Calculated properties

r2SCAN+D4 predicts that HfZrTe2O8 [P21] has a formation energy of -2.46 eV per atom. r²SCAN gives Ti6N7 [Cmmm] a formation energy of -1.66 eV per atom. HSE (32% exact exchange) with Kumagai-Oba charge correction predicts that Sn in Al28Ga18In2N48 at +2% strain has a (+/−) depth of 0.124 eV, a correlation energy U of -0.164 eV and an optical ionisation energy of 1.51 eV. LDA against the same mixture predicts that PrNiH3 [Cmcm] (compare: mixture) has an energy in LDA above the mixture of its competing phases of 69 meV per atom. r2SCAN+rVV10 gives the (001) surface of Hf2N2Te [Immm, no. 71] a surface energy of 0.76 J/m². VASP (PBEsol) predicts that H dissolved in W with a vacancy fraction of 10 ppm at T = 475 °C has a migration barrier of 0.151 eV, a trap's binding energy of 1.34 eV, a log10 of the apparent D in m²/s of -12.74 and a log10 of the apparent Sieverts' constant in mol/(m³ Pa^½) of -1.44. r²SCAN gives Pt2InSn2 intermetallic [P6_3/mmc, no. 194] a formation energy of -0.55 eV per atom. r²SCAN gives the titanium vanadium nitride TiVN2 [P6_3/mmc, no. 194] a density of 5.77 g/cm³, a cohesive energy of 6.26 eV/atom and a states at Fermi level of 0.652 per eV per atom. DD-RSH-CAM, with the vacuum from r2SCAN+rVV10 predicts that the (010) surface of Hg4Se3S5O28 [P1, no. 1] has an ionisation energy by DD-RSH-CAM of 11.27 eV and an electron affinity by DD-RSH-CAM of 4.93 eV. r²SCAN gives the (101) surface of YbPtZn intermetallic [Pnma, no. 62] a surface energy of 1.21 J/m². r²SCAN gives LuRu2P2 [I4/mmm] a formation energy of -1.08 eV per atom. Our DFT code (PBEsol) gives HfO2: polar orthorhombic HfO2 with 1 N and 3 H added, and 1 O removed, in charge state −1, structure b73cf9 an energy from the start of -0.51 eV. RPBE gives the (001) surface of Mg4Rh3PtGa intermetallic [I4mm, no. 107] (remark: on the first side of (001), nearest to Mg and Rh) a barrier to splitting gaseous H2 in RPBE of 1.02 eV, a transition-state energy for splitting H2 in RPBE of 1.02 eV and an energy of H2's fragments side by side in RPBE of 0.20 eV. ΔSCF r2SCAN with transition dipole from the orbitals gives the neutral OV center in 3C-SiC with a back C atom under (−0.6, −1.6, −1.4)% strain a radiative lifetime of 23.0 ns. r2SCANh gives the actinium zinc titanium oxide Ac2ZnTiO6 [Fm-3m, no. 225] a formation energy of -3.29 eV per atom. r2SCAN+rVV10 gives Nb2SeS3 [Pm, no. 6] a largest atomic moment of 0.45 μB, a magnetisation of 0.00 T and a lead of parallel spins over the best other order of -6 meV per magnetic atom.